{"formula": "CoVO3 (cobalt vanadium oxide)", "sg": "P-1", "xc": "r2SCAN+U", "bulk modulus [GPa]": 186}
{"formula": "RbBaPuBr6 (rubidium barium plutonium bromide)", "sg": "P-31c", "xc": "r2SCAN+U", "magnitude of CQ(Ba) [MHz]": 26.8, "Ba NQR frequency ν_NQR (highest line) [MHz]": 13.4, "Vzz(Br) [×10²¹ V/m²]": 7.91, "bromine electric field gradient (EFG) asymmetry parameter": 0.84, "magnitude of CQ(Br) [MHz]": 59.0, "Br NQR frequency ν_NQR (highest line) [MHz]": 32.8}
{"formula": "Na4P4O12·4H2O", "sg": "P-1", "xc": "r2SCAN meta-GGA", "C45 [GPa]": -0.2, "C46 [GPa]": -1.6, "C56 [GPa]": -0.3}
{"formula": "Rb2LiCaCl5", "sg": "Cmc21", "xc": "HSE06 hybrid DFT", "computed energy gap [eV]": 6.6}
{"formula": "Ni3RhPd intermetallic", "sg": "P-1", "xc": "r2SCAN meta-GGA", "C11 [GPa]": 353, "C12 [GPa]": 136, "C13 [GPa]": 153, "C22 [GPa]": 358, "C23 [GPa]": 137, "C33 [GPa]": 349}
{"formula": "MgMnSnF6", "sg": "P312", "xc": "r2SCAN+U", "site-averaged Mn spin moment (incl. induced contributions) [μB]": 5}
{"formula": "La2Rh2Pd4B (lanthanum rhodium palladium boride)", "sg": "P4/mmm", "xc": "r2SCAN meta-GGA", "spectral reflectance R(λ) at 450 nm [%]": 49, "spectral reflectance R(λ) at 550 nm [%]": 55, "spectral reflectance R(λ) at 633 nm [%]": 54, "spectral reflectance R(λ) at 650 nm [%]": 54}
{"formula": "ordered Zr0.2Ti0.8Rh", "sg": "P4/mmm", "xc": "r2SCAN meta-GGA", "⟨V_Bader⟩(Zr) [Å³]": 14.9, "⟨V_Bader⟩(Ti) [Å³]": 9.3, "⟨V_Bader⟩(Rh) [Å³]": 20.2}
{"formula": "NiIr4Ga5 intermetallic", "sg": "P4/mmm", "xc": "r2SCAN meta-GGA", "partial DOS of Ni 3d states at EF per eV and Ni atom": 0.75, "partial DOS of Ir 5d states at EF per eV and Ir atom": 0.41, "partial DOS of Ga 4s states at EF per eV and Ga atom": 0.061, "partial DOS of Ga 4p states at EF per eV and Ga atom": 0.12}
{"formula": "Ba2MgPd4Bi3 intermetallic", "sg": "P-4m2", "xc": "r2SCAN+rVV10", "density of electronic states at εF [per eV per atom]": 0.48}
{"formula": "Co5Pt4 intermetallic", "sg": "I4/mmm", "xc": "r2SCAN meta-GGA", "interband contribution to ε2 at 0.5 eV": 99, "interband contribution to ε2 at 0.75 eV": 62, "interband contribution to ε2 at 1 eV": 52, "interband contribution to ε2 at 1.25 eV": 47, "interband contribution to ε2 at 1.5 eV": 35, "interband contribution to ε2 at 2 eV": 26}
{"formula": "Li3Sr2NbN4 (lithium strontium niobium nitride)", "sg": "Pnnm", "xc": "r2SCAN meta-GGA", "pressure coefficient of the band gap dE_g/dP [meV/GPa]": -2.6, "computed ∂Eg/∂(ln V) [eV]": 0.24, "computed hydrostatic deformation potential of the lowest direct gap (dE/d ln V) [eV]": 0.23, "bulk modulus (K) [GPa]": 91.5}
{"formula": "AgO8Se2Zn", "sg": "C2/m", "xc": "r2SCAN meta-GGA", "m*_DOS (electrons) [m_0]": 4.4, "conduction band effective density of states Nc at 300 K [per cm³]": 2.3e+20, "energy offset of the next same-spin conduction band [eV]": 2.29, "hole effective mass mp* [m_0]": 2.0, "mh* (DOS) [m_0]": 2.0, "effective density of states for holes at T = 300 K [per cm³]": 6.9e+19}
{"formula": "Y2Pd3Al intermetallic", "sg": "P6_3/mmc", "xc": "r2SCAN meta-GGA", "density of electronic states at εF [per eV per atom]": 0.58}
{"formula": "Zr2SbSe2", "sg": "R-3m", "xc": "r2SCAN+rVV10", "interband contribution to ε2 at 0.5 eV": 27, "interband contribution to ε2 at 0.75 eV": 24, "interband contribution to ε2 at 1 eV": 13, "interband contribution to ε2 at 1.25 eV": 10, "interband contribution to ε2 at 1.5 eV": 9.0, "interband contribution to ε2 at 2 eV": 9.7}
{"formula": "BaTiO3 (barium titanium oxide)", "sg": "P2_1/m", "xc": "r2SCAN meta-GGA", "C46 [GPa]": 7.7}